Task: estimate the r2SCAN with HSE06 band edges result for the H interstitial in BaHfN2 (space group P4/nmm).
Answer: (+/−) level's depth below the conduction band minimum 0.39 eV

Q: What does r2SCAN with HSE06 band edges give for the As interstitial in anatase TiO2 (space group I41/amd) (remark: further charges may be stable)?
A: The (5+/3+) level's depth below the conduction band minimum is 0.63 eV.

Task: estimate the r2SCAN with HSE06 band edges result for C on O's site in Nb2O2(SO4)3 (space group Pna21) (site 4a at 0.21 0.47 0.04).
Answer: (−/2−) level's depth below the conduction band minimum 0.19 eV

Q: What does DD-RSH-CAM give for Ti on Ta's site in SrLaMgTaO6 (space group Pc)?
A: The (−/2−) level's depth below the conduction band minimum is 1.56 eV.

Task: estimate the DD-RSH-CAM result for Nb on Sn's site in BiSnSbO6 (space group P-31c).
Answer: (+/0) level's depth below the conduction band minimum 0.93 eV and (0/−) level's depth below the conduction band minimum 0.36 eV

Task: estimate the DFT-HSE06 result for a F vacancy in LiAuF4 (space group C2/c) (site 8f at 0.13 0.34 0.18).
Answer: (0/−) level's depth below the conduction band minimum 0.31 eV

Q: What does r2SCAN with HSE06 band edges give for a substitutional O impurity at the P site in alpha-FeP4 (space group P21/c) (site 4e at 0.35 0.11 0.15)?
A: The (0/−) level's depth below the conduction band minimum is 0.45 eV.

Task: estimate the r2SCAN with HSE06 band edges result for Ta on Bi's site in BiTa7O19 (space group P-6c2).
Answer: (+/0) level's depth below the conduction band minimum 0.05 eV

Q: What does r2SCAN with HSE06 band edges give for the N self-interstitial in cation-ordered wurtzite Zn3WN4 (remark: further charges may be stable)?
A: The (−/3−) level's depth below the conduction band minimum is 0.08 eV.

Task: estimate the DFT-HSE06 result for antisite Nb on the Sc sublattice in ScNbO4 (space group Pnc2) (remark: further charges may be stable).
Answer: (−/2−) level's depth below the conduction band minimum 0.49 eV

Task: estimate the r2SCAN with HSE06 band edges result for a substitutional W impurity at the Nb site in Sc11Nb3O24 (space group P1) (site 1a at 0.51 0.32 0.65) (remark: further charges may be stable).
Answer: (+/0) level's depth below the conduction band minimum 0.88 eV

Q: What does DD-RSH-CAM give for a substitutional Cr impurity at the Sb site in Na3SbO3 (space group I-43m)?
A: The (0/−) level's depth below the conduction band minimum is 1.16 eV.

Task: estimate the DD-RSH-CAM result for a F vacancy in SbO2F (space group Cc) (remark: further charges may be stable).
Answer: (+/0) level's depth below the conduction band minimum 0.59 eV

Task: estimate the r2SCAN with HSE06 band edges result for an O vacancy in monoclinic double perovskite Sr2InNbO6 (site 4e at 0.26 0.73 0.46).
Answer: (−/2−) level's depth below the conduction band minimum 0.42 eV

Q: What does r2SCAN with HSE06 band edges give for a substitutional Co impurity at the Mg site in MgSn2O3 (space group Pnma)?
A: The (0/−) level's depth below the conduction band minimum is 0.10 eV.

Q: What does r2SCAN with HSE06 band edges give for a substitutional W impurity at the Zn site in ZnInGaO4 (space group R3m) (remark: further charges may be stable)?
A: The (4+/3+) level's depth below the conduction band minimum is 0.77 eV.

Q: What does r2SCAN+rVV10 with HSE06 band edges give for a F vacancy in NbOF3 (space group Cmcm) (site 8g at 0.22 0.29 0.25) (remark: further charges may be stable)?
A: The (+/0) level's depth below the conduction band minimum is 0.17 eV.

Task: estimate the r2SCAN with HSE06 band edges result for the vanadium self-interstitial in V2WO8 (space group Cm) (remark: further charges may be stable).
Answer: (5+/4+) level's depth below the conduction band minimum 0.47 eV

Q: What does r2SCAN with HSE06 band edges give for Ti on Mg's site in geikielite (MgTiO3) (space group R-3) (remark: further charges may be stable)?
A: The (0/−) level's depth below the conduction band minimum is 0.65 eV.

Q: What does r2SCAN with HSE06 band edges give for a substitutional Ni impurity at the Ge site in BGO (Bi4Ge3O12) (remark: further charges may be stable)?
A: The (2−/3−) level's depth below the conduction band minimum is 0.53 eV.

Task: estimate the r2SCAN with HSE06 band edges result for interstitial V in tetragonal scheelite BiVO4 (space group I41/a).
Answer: (+/0) level's depth below the conduction band minimum 0.60 eV

Task: estimate the r2SCAN with HSE06 band edges result for an O vacancy in Rb4ThMo4O16 (space group C2/c) (site 8f at 0.18 0.29 0.08) (remark: further charges may be stable).
Answer: (+/0) level's depth below the conduction band minimum 1.13 eV

Task: estimate the r2SCAN with HSE06 band edges result for a substitutional C impurity at the O site in Bi2WO6 (space group Pca21) (site 4a at 0.23 0.27 0.85).
Answer: (4+/3+) level's depth below the conduction band minimum 1.19 eV

Task: estimate the r2SCAN with HSE06 band edges result for Co on Hf's site in Hf3ZrO8 (space group I-42m) (site 4d at 0 0.5 0.25) (remark: further charges may be stable).
Answer: (2−/3−) level's depth below the conduction band minimum 0.73 eV

Task: estimate the r2SCAN with HSE06 band edges result for La on Ba's site in Ba4Nb2O9 (space group P63/m) (site 2b at 0 0 0).
Answer: (+/0) level's depth below the conduction band minimum 0.77 eV

Task: estimate the r2SCAN+rVV10 with HSE06 band edges result for a substitutional Fe impurity at the Sr site in Sr4As2O (space group I4/mmm) (site 4c at 0 0.5 0).
Answer: (0/−) level's depth below the conduction band minimum 0.11 eV

Task: estimate the r2SCAN with HSE06 band edges result for a substitutional Ge impurity at the B site in tetragonal LiBO2.
Answer: (2−/3−) level's depth below the conduction band minimum 0.42 eV

Task: estimate the r2SCAN with HSE06 band edges result for a substitutional P impurity at the Nb site in B-Nb2O5.
Answer: (0/2−) level's depth below the conduction band minimum 0.24 eV

Q: What does r2SCAN with HSE06 band edges give for the Lu self-interstitial in Lu3B5O12 (space group Pmna)?
A: The (−/2−) level's depth below the conduction band minimum is 0.06 eV.

Task: estimate the r2SCAN with HSE06 band edges result for antisite Th on the Na sublattice in K3NaTh2O6 (space group C2/c).
Answer: (0/−) level's depth below the conduction band minimum 0.08 eV

Q: What does r2SCAN+rVV10 with HSE06 band edges give for the O self-interstitial in SrBi2O4 (space group C2/m)?
A: The (0/−) level's depth below the conduction band minimum is 1.66 eV.

Q: What does r2SCAN with HSE06 band edges give for a substitutional Ni impurity at the Mg site in Mg3V2O8 (space group R-3m)?
A: The (0/−) level's depth below the conduction band minimum is 0.55 eV.